Calculated properties

With MACE-MPA-0 (machine-learned potential), we obtain for Ga3AlN2P2 in Cmm2 a bulk modulus of 89 GPa. Calculations on a 2D form of AgP2BiSe6 (+1.5% equibiaxial in-plane strain) with revPBE+D3(BJ) yield an electron effective mass of 0.23 m_e.